Simulation summary

## hexagonal lanthanum sesquioxide, Cr-on-La substitution (CrLa), charge -2, spin 5/2, about C1 symmetry, nucleus: Cr with 2 O at 2.03 Å, part of the defect and with the most spin
DD-PBE0 on HSE06 geometries results
remark: not checked against measurements; this charge is never the stable one; the ground state is unsure
eQV_zz/h at the ⁵³Cr nucleus: 30.8 MHz